First-principles data

reaction of NbClF4 with HCl to form NbCl2F3 and HF in the gas phase by ωB97X-D3(BJ) => Nb-Cl distance (new bond in the first product) 2.25 Å, Nb-Cl Mayer bond order (new bond in the first product) 1.12, Hirshfeld charge on the Nb in the first product 0.96 e, H-F distance (new bond in the second product) 0.93 Å, H-F Mayer bond order (new bond in the second product) 0.97
activated complex in the gas-phase protolytic reaction between Nb(CH3)3Cl2 and N2H4 that yields Nb(NH2NH)(CH3)3Cl and HCl, reaction path with spin multiplicity 1 by ωB97X-D3(BJ) => Nb-Cl distance (breaking bond) 3.74 Å, Nb-Cl Mayer bond order (breaking bond) 0.09, H-N distance (breaking bond) 1.35 Å, H-N Mayer bond order (breaking bond) 0.32, Nb-N distance (forming bond) 2.08 Å, Nb-N Mayer bond order (forming bond) 1.25